bare Ir(111), surface Ir atom (bonded to 9 Ir, and to B of the adsorbate; 0.1 Å above the adsorbate-free surface's top heavy atom) beside reacted BH3 (split into BH (on Ir) and 2 × H (on Ir)), coverage 0.98 per nm² | r2SCAN+rVV10 (remark: other products may be lower) | minimum bond distance r<sub>min</sub>(Ir–Ir) 2.66 Å | largest bonded Ir–Ir distance 2.80 Å | Ir(surface)-B(adsorbate) bond distance 2.10 Å